Simulation summary

cluster of 6 W atoms on the bare (010) surface of α-MoO3, lowest-energy geometry found, no chemical reaction with the support | r2SCAN+rVV10 (remark: this method missed its lab check; may include a change of the surface itself; an atom lies within the surface; includes a change of depth between the clusters; a larger cell may hold a lower, longer shape; rests on an intact structure that is metastable against reacting with the surface) | dissociation energy into adsorbed 4-atom and 2-atom clusters: -1.59 eV
iron cluster (n = 6) on a monolayer WS2 support, lowest-energy geometry found, no chemical reaction with the support | HSE06+D3(BJ)//r2SCAN+rVV10 (remark: the same calculation in r2SCAN+rVV10 missed its lab check; rests on an intact structure that is metastable against reacting with the surface) | dissociation energy into adsorbed 4-atom and 2-atom clusters: 2.86 eV
Pd_6 adsorbed on the (2×1) O/W(110) surface with 0.50 ML O in triply coordinated sites, lowest-energy geometry found, no chemical reaction with the support | RPBE (remark: the same calculation in r2SCAN+rVV10 missed its lab check; a larger cell may hold a lower, longer shape; rests on an intact structure that is metastable against reacting with the surface; the flat form isn't level) | dissociation energy into adsorbed 4-atom and 2-atom clusters: -0.31 eV | dissociation energy into adsorbed 3-atom and 3-atom clusters: -2.15 eV